DFT results

| crystal | space group | functional | result |
|---|---|---|---|
| Tb3ReO7 | Amm2 | r2SCAN shifted to the HSE06 gap | refractive index extrapolated to infinite wavelength 2.16; high-frequency dielectric constant 4.68; real refractive index (589 nm) 2.33; Δn (long-wavelength limit) 0.057; double refraction for 589 nm light 0.201; threshold energy for direct absorption of 1 per micrometer 1.75 eV |
| CsRb(NH2)2 | Pm | r2SCAN+rVV10 shifted to the HSE06 gap | refractive index extrapolated to infinite wavelength 1.65; high-frequency dielectric constant 2.74; real refractive index (589 nm) 1.69; Δn (long-wavelength limit) 0.074; double refraction for 589 nm light 0.099; V-number 28 |